DFT results

According to DFT (LDA), neutral S on the Mo site (site 2 of 3) in orthorhombic WMo3S8 (tungsten molybdenum sulfide) (space group Pmm2) (24-atom supercell) has a calculated widest gap near the Fermi level of 0.211 eV and a calculated gap between filled and empty levels of 0.000 eV.

At the PBE+D3 level, O substituting for N (next to 1 Ge and 3 Si) in orthorhombic GeN4Si2 (space group Imma) (1/16 substitution) shows a calculated widest gap near the Fermi level of 1.815 eV and a calculated gap between filled and empty levels of 0.000 eV.

At the HSE06@PBE level, rhombohedral LiCl (lithium chloride) (space group R-3m) (+1% biaxial strain in the (111) plane) shows a calculated widest gap near the Fermi level of 7.710 eV and a calculated gap between filled and empty levels of 7.710 eV. In the lab, unstrained LiCl (rock salt, Fm-3m) shows a band gap of 9.4 eV (mostly low-temperature values).

According to PBE0@PBE, an atomically thin sheet of Ga6SSe3Te2 has a calculated widest gap near the Fermi level of 3.482 eV and a calculated gap between filled and empty levels of 3.482 eV.

At the DFT-HSE06 level, trigonal Ag3Br2I (space group P-3m1) shows a calculated widest gap near the Fermi level of 1.830 eV and a calculated gap between filled and empty levels of 1.830 eV.

At the PBE0@PBE level, neutral P on the Ga site in rhombohedral GaP (gallium phosphide) (space group R-3m) (biaxial ε_∥ = +0.75% on (0001), 28 atoms/cell) (remark: doubtful) shows a calculated widest gap near the Fermi level of 0.916 eV. When GaP (F-43m) is measured, the band gap is 2.24 eV (p-type).

At the DFT-PBEsol level, neutral Sr on the Ba site in cubic BaHfO6SrTi (space group F-43m) (40-atom supercell) shows a calculated widest gap near the Fermi level of 2.357 eV and a calculated gap between filled and empty levels of 2.357 eV.

At the DFT-PBEsol level, S substituting for Cl (next to 6 K) in trigonal K2NaCl3 (potassium sodium chloride) (space group P-3m1) (1/12 substitution) shows a calculated widest gap near the Fermi level of 3.767 eV and a calculated gap between filled and empty levels of 0.000 eV.